IrGa2O6 (100) (space group Pnnm), 9.0 Å thick / hybrid DFT (HSE06) / electron work function: 7.5 eV
ZrMoGe (space group Pnma), (001) surface, 16.6 Å film / HSE12s / electron work function: 4.2 eV
NbNi2Al (110) (space group P4/mmm), 17.6 Å thick / hybrid DFT (HSE06) / electron work function: 4.4 eV
Sc5SiS5 (100) (space group C2/m), 5.5 Å thick / r2SCAN+D3(BJ) / electron work function: 3.9 eV
MgPt2In (100) (space group I4/mmm), 6.2 Å thick / DFT (PBEsol) / electron work function: 4.2 eV
Sc3GeTe2 (010) (space group C2/c), 18.1 Å thick / SOGGA / electron work function: 3.6 eV
MnPt7Si2 (100) (space group I4/mmm), 3.9 Å thick / DFT (LDA) (remark: not the ground state) / electron work function: 5.4 eV
Sr2PdIn2, (001) film, ~11 Å thick, indexed on the ordered crystal's axes, outermost In replaced by Sn / TASK / electron work function: 2.8 eV
Sc3RuAl3Sn2 (10-10) (space group P-62m), 12.0 Å thick / r2SCAN+rVV10 / electron work function: 3.6 eV
UFeAs2 (100) (space group P4/nmm), 3.9 Å thick / PBEsol+SOC / electron work function: 4.5 eV
Ti2Rh6B (111) (space group Fm-3m), 13.5 Å thick / hybrid DFT (HSE06) / electron work function: 5.2 eV
α-RuP4 (010) (space group P2_1/c), 7.0 Å thick / DFT (LDA) / electron work function: 5.3 eV
CaNbB4, (11-20) film, approx. thickness 8 Å, Sr instead of the outermost Ca / DFT (PBEsol) / electron work function: 3.1 eV
Nb8Ni (100) (space group I4/mmm), 19.1 Å thick / BEEF-vdW / electron work function: 3.9 eV
ZrMnRh2 (110) (space group Fm-3m), 8.9 Å thick / hybrid DFT (HSE06) / electron work function: 4.1 eV
TaSe2, sheet / vdW-DF-cx / electron work function: 5.6 eV
Pt2CuIn4 (10-11) (space group R-3m), 3.7 Å thick / BEEF-vdW / electron work function: 4.1 eV
Sc2NiGa (110) (space group P4/mmm), 4.5 Å thick / r2SCAN+rVV10 / electron work function: 3.7 eV
InGaO2 (10-10) (space group R-3m), 3.5 Å thick / DFT (LDA) / electron work function: 5.3 eV
LaAuAs, (11-20) film, ~9 Å thick, indexed on the ordered crystal's axes / HISS / electron work function: 4.2 eV
LiTiFePt (110) (space group F-43m), 8.3 Å thick / DFT (LDA) / electron work function: 3.9 eV
Zr3Mn3Ge2Si (10-10) (space group P-62m), 22.7 Å thick / DFT (PBEsol) / electron work function: 3.6 eV
Ca2Pt2Cd, (010) film, approx. thickness 9 Å, Ni instead of the outermost Pt / hybrid DFT (HSE06) (remark: doubtful) / electron work function: 3.1 eV
PtSn2 (010) (space group P2_1/c), 13.1 Å thick / DFT (r2SCAN) / electron work function: 4.2 eV